## fourth transition state in the aqueous cleavage of the Si-H bond of SiH(NH2)2-H (a cluster model of hydrogen-rich nitride or polysilazane) by F⁻, 3 further explicit waters, etchant at 1 mol/L, associative path; at this point: Si-N breaks and H transfer
B3LYP-D4/C-PCM results
Si–H(leaving group) distance: 3.500 angstrom
absolute value of the imaginary frequency: 1320 1/cm

## C_B-doped cubic BN (F-43m) at 3.12% B-site occupancy (2.7×10^21 cm^-3), neutral dopant in a 3m configuration, repeated periodically, cell clamped at the dopant-free r2SCAN lattice, SO coupling ignored
HSE06 on r²SCAN geometries results
remark: not checked against measurements; the valence band edge is ill-defined
doping-induced energy shift of the lowest VBM sublevel, minority spin: -0.927 eV
minority-spin spectral weight of the lowest VBM sublevel: 10 %
dopant-induced shift ΔE of the second-lowest sublevel of the minority-spin valence-band edge: -0.070 eV
spectral weight of the next-to-lowest minority-spin level formed by the splitting of the top of the valence band: 65 %
doping-induced shift of the third-lowest level in the VB-edge splitting, minority-spin channel: 0.549 eV
spectral weight of the third-lowest level into which the valence band edge splits, minority spin: 23 %

## a-InGaO (In:Ga = 1:1), O atom (bonded to 1 In and 2 Ga; 1.79 Å from the defect) at an O vacancy with one H 2.4 Å away (charge -1; as H on metal; the missing O was bonded to 1 In and 2 Ga; the metals nearest to the vacant site are Ga at 1.3 Å, In at 1.9 Å, Ga at 2.2 Å, Ga at 3.6 Å and In at 3.6 Å)
DFT (r2SCAN) results
remark: not checked against measurements; a learned potential made the glass; metals trap two of the electrons, and in HSE06 such forms are almost never as stable as charge +1; without the cell's charged background, about 0.2 eV higher per unit of positive charge; with the core hole its sign may differ
initial-state contribution to the O 1s binding energy shift from the average over O atoms in the defect-free film: -0.07 eV
initial-state oxygen 1s core-electron binding energy minus that of the same atom without the defect: 0.35 eV

## ruthenium monosilicide (Pm-3m, no. 221), V_Ru–Ar complex, 8 Si and 6 Ru around the argon atom
DFT (r2SCAN) results
ħω_min of the three Ar normal modes (frozen host): 27 meV
Ar vibrational energy ħω (middle of three modes, frozen host lattice): 27 meV
highest Ar vibrational frequency ħω in the rigid-lattice approximation: 27 meV

## h-boron nitride (P6_3/mmc, no. 194), magnesium on the boron site neighboring the nitrogen vacancy, at the measured lattice, charge -1, spin 1/2, about Cs symmetry, nucleus: N with 3 B at 1.44 to 1.45 Å, 3.28 Å from the atom with the most spin, mean of 2 alike
PBEsol on HSE06 geometries results
isotropic ¹⁴N hfcc: 1.45 MHz
nitrogen-14 anisotropic hyperfine parameter (A∥ − a)/2: 0.37 MHz
¹⁴N nuclear quadrupole coupling constant: 0.11 MHz
integrated spin magnetization in the atom's Voronoi volume: 0.009 electrons

## monoclinic zirconium oxide (P2_1/c, no. 14), carbon on the oxygen site neighboring niobium on the zirconium site, charge 0, spin 1/2, on the O site with 4 Zr at a mean 2.21 Å, about C1 symmetry, nucleus: O with 3 Zr at 2.05 to 2.17 Å, 2.95 Å from the atom with the most spin
hybrid DFT (HSE06) results
remark: this charge is never the stable one
local p-channel spin population (PAW-sphere projection): 0.016 electrons

## OH-terminated bixbyite In2O3(111) with a bridging OH density of 3.4 nm⁻², O atom (in HO2; bonded to O, and to 2 In of the surface) of the adsorbed product of the step OH* + H2O2 → OOH* + H2O, 0.56 nm⁻² coverage
r²SCAN+rVV10 results
remark: the product may have lower forms
bonded O–O distance: 1.47 angstrom
length of the shortest bond from oxygen to surface indium: 2.29 angstrom
O-In bond length to surface (max): 2.40 angstrom
height above the topmost non-hydrogen atom of the adsorbate-free surface: 0.0 angstrom

## Al(iPr-amd)(C2H5)2 adsorbed on Al/Cu-terminated η2-CuAl(001) (axes b < c < a), iPr-amd: N,N'-diisopropylacetamidinate
detailed balance with unit sticking on rev-vdW-DF2 results
remark: this method missed its lab check on binding energies; some starts fell apart, so it may be short-lived
lg(k_des/s⁻¹) at T = 200 °C: 9.7
lg(k_des/s⁻¹) at T = 300 °C: 11.9
lg(k_des/s⁻¹) at T = 400 °C: 13.5

## 4-atom Bi cluster on H-terminated Ru(0001), H in fcc sites at full monolayer coverage, most stable configuration found, no reaction with the surface
RPBE results
remark: the same calculation in r2SCAN+rVV10 missed its lab check; includes the adatoms' reaction with the surface's H
Eb = [n E_adatom/slab − E_cluster/slab − (n − 1) E_slab]/n: -0.18 eV
energy to remove one atom from the cluster as an isolated adatom: -0.40 eV

## EtOH adsorbed on GaAs(100)-(2×2), ending in As dimers with one H each, coverage 0.78 per nm², intact
r²SCAN+rVV10 results
E_def(surface): 0.01 eV
adsorbate distortion energy: 0.01 eV
interaction energy between the distorted adsorbate and distorted surface: -0.49 eV
ΔEc,nl on adsorption (nonlocal dispersion term): -0.21 eV

## wurtzite zinc(II) oxide (P6_3mc, no. 186), sulfur on the oxygen site, charge 0, C3v symmetry, local vibrational mode: the highest of 2, 2-fold degenerate, in a phonon gap
DFT (r2SCAN) results
remark: its lab check passed, but had no case like this
vibrational frequency in the harmonic approximation: 360 1/cm
harmonic frequency with ³⁴S substituted for the defect's ³²S: 352 1/cm

## reaction SiBrCl* → SiBr* + Cl* on Si-terminated ZrSi2(021) (axes c < a < b)
optB88-vdW//rev-vdW-DF2 results
remark: not checked against measurements
energy change of the surface reaction, each species adsorbed on its own: -0.79 eV